Q: What does r2SCAN with semicore states give for an O atom (bonded to 1 In, 1 Ga and 1 Zn at 1.81 to 2.10 Å) (the higher in coupling of 2 such) in amorphous InGaZnO4 of low density (5.53 g/cm³) (defect-free, quenched sample 1) (remark: such values missed their lab check; a learned potential made the glass)?
A: The ¹⁷O QCC (C_Q) is 5.04 MHz.